ordered Cd₀.₂Hg₀.₂Zn₀.₆Se [Imm2, #44], (100) slab, thickness t = 4.1 Å
functional: DFT-LDA
remark: doubtful: it includes the strain energy of another functional's geometry
surface energy: 0.38 J/m²

Mg3Zn2 [Immm], (100) surface, 6.6 Å film
functional: HSE06 hybrid DFT
remark: doubtful: it includes the strain energy of another functional's geometry
surface energy: 0.81 J/m²

ordered Ga₀.₂₅Al₀.₇₅P₀.₂₅Sb₀.₇₅ [R3m, #160], (112̄0) slab, thickness t = 10.6 Å
functional: DFT (PBEsol)
surface energy: 0.56 J/m²

Ni₂SrSi [Pmmn, #59], (100) slab, thickness t = 7.9 Å
functional: SG4
remark: doubtful: it includes the strain energy of another functional's geometry
surface energy: 1.47 J/m²

Cs₂N₃Br [P4/mbm, #127], (100) slab, thickness t = 9.4 Å
functional: MACE-MPA-0 (machine-learned potential)
surface energy: 0.17 J/m²

CuGePSe [R3m], (11-20) surface, 9.6 Å film
functional: PET-OMAD-S (machine-learned potential)
surface energy: 0.58 J/m²

Pt₂HfScSr [I4̄m2, #119], (100) slab, thickness t = 6.8 Å
functional: HSE06 hybrid DFT
remark: doubtful: it includes the strain energy of another functional's geometry
surface energy: 1.31 J/m²

Pd₄CaGe₂ [P4₂/mnm, #136], (001) slab, thickness t = 7.7 Å
functional: r2SCAN-L
remark: doubtful: it includes the strain energy of another functional's geometry
surface energy: 1.24 J/m²

CrLa₂O₆ [C2/c, #15], (001) slab, thickness t = 16.0 Å
functional: HSE06 hybrid DFT
surface energy: 0.62 J/m²

GaRuHf [P6̄2m, #189], (101̄0) slab, thickness t = 6.1 Å
functional: AM05
remark: doubtful: it includes the strain energy of another functional's geometry
surface energy: 2.65 J/m²

ordered Ga₀.₈Al₀.₂As [I4̄, #82], (100) slab, thickness t = 4.5 Å
functional: r2SCAN meta-GGA
remark: doubtful: it includes the strain energy of another functional's geometry
surface energy: 1.25 J/m²

SnInPd₂Sr [P4/nmm, #129], (100) slab, thickness t = 7.0 Å
functional: vdW-DF-C09
remark: doubtful: it includes the strain energy of another functional's geometry
surface energy: 1.12 J/m²

Cu₇Ag₂ [C2/m, #12], (100) slab, thickness t = 20.8 Å
functional: EAM (force field)
surface energy: 1.21 J/m²

Ga₃CuSc₂ [P3m1, #156], (112̄0) slab, thickness t = 8.4 Å
functional: HISS
remark: doubtful: it includes the strain energy of another functional's geometry
surface energy: 1.59 J/m²

Pd6Cu2Ge [C2/m], (100) surface, 8.0 Å film
functional: HISS
remark: doubtful: it includes the strain energy of another functional's geometry
surface energy: 1.42 J/m²

CuMgP [P6₃mc, #186], (112̄0) slab, thickness t = 7.9 Å
functional: r2SCAN meta-GGA
surface energy: 0.92 J/m²

Ni₃CoFe₂ [P3̄m1, #164], (101̄0) slab, thickness t = 4.3 Å
functional: r2SCAN+SOC
remark: doubtful: it includes the strain energy of another functional's geometry
surface energy: 2.40 J/m²

Mg2In7 [P-31m], (0001) surface, 21.9 Å film
functional: HISS
remark: doubtful: it includes the strain energy of another functional's geometry
surface energy: 0.58 J/m²

GaCuV₂ [P2₁/m, #11], (010) slab, thickness t = 4.7 Å
functional: r2SCAN+rVV10
surface energy: 2.37 J/m²

CrTl₂NaCl₆ [P3̄m1, #164], (101̄0) slab, thickness t = 11.9 Å
functional: r2SCAN+rVV10
surface energy: 0.18 J/m²

Cs3AuGe4 [Pmmn], (100) surface, 17.8 Å film
functional: vdW-DF3-opt1
remark: doubtful: it includes the strain energy of another functional's geometry
surface energy: 0.35 J/m²

SrLiP [P6̄m2, #187], (112̄0) slab, thickness t = 10.6 Å
functional: DFT (PBEsol)
surface energy: 0.95 J/m²

MnP-type platinum monogermanide, (110) slab, thickness t = 9.4 Å
functional: MACE-MPA-0 (machine-learned potential)
surface energy: 1.08 J/m²

Ag₂BaGeS₄ [I222, #23], (001) slab, thickness t = 11.9 Å
functional: rSCAN
remark: doubtful: it includes the strain energy of another functional's geometry
surface energy: 0.35 J/m²

AlCoTaLi [F4̄3m, #216], (110) slab, thickness t = 8.3 Å
functional: PET-OMat-S (machine-learned potential)
surface energy: 1.97 J/m²

Co₃Ta [P6₃/mmc, #194], (0001) slab, thickness t = 4.1 Å
functional: DFT (PBEsol)
surface energy: 2.84 J/m²

Zn₄AgBa₅ [P4/mmm, #123], (110) slab, thickness t = 5.7 Å
functional: DFT (PBEsol)
surface energy: 0.48 J/m²

LaZnAsN [R3m], (11-20) surface, 4.0 Å film
functional: PET-OMat-S (machine-learned potential)
surface energy: 0.66 J/m²

RuRh2Pt [I-4m2], (100) surface, 9.5 Å film
functional: DFT (PBEsol)
surface energy: 2.88 J/m²

MgCaS₂ [Cmcm, #63], (001) slab, thickness t = 13.7 Å
functional: PET-OMat-S (machine-learned potential)
surface energy: 0.28 J/m²

SnCo₂U₂ [P4/mbm, #127], (100) slab, thickness t = 10.8 Å
functional: DFT (PBEsol)
surface energy: 1.82 J/m²

Co₂SrPAs [I4mm, #107], (100) slab, thickness t = 5.7 Å
functional: MACE-MPA-0 (machine-learned potential)
surface energy: 1.32 J/m²